BaZnSnS4 (space group Fdd2), Sn on Zn's site, site 16b at 0.11 0.12 0.75 | r2SCAN+rVV10 with HSE06 band edges (remark: further charges may be stable) | no. of unpaired electrons for defect charge +2 0.00 | no. of unpaired electrons for defect charge +1 1 | no. of unpaired electrons for defect charge 0 0.00
SrSnSi₃O₉ (space group P-6c2), point defect La_Sr | r2SCAN with HSE06 band edges (remark: further charges may be stable) | no. of unpaired electrons for defect charge +1 0.00 | no. of unpaired electrons for defect charge 0 1
beta-Si₃N₄ (space group P6₃/m), point defect Y_Si | r2SCAN with HSE06 band edges (remark: further charges may be stable) | no. of unpaired electrons for defect charge 0 1 | no. of unpaired electrons for defect charge -1 0.00
Ag3NSeO3 (space group R3c), N on O's site | r2SCAN with HSE06 band edges | no. of unpaired electrons for defect charge 0 1 | no. of unpaired electrons for defect charge -1 0.00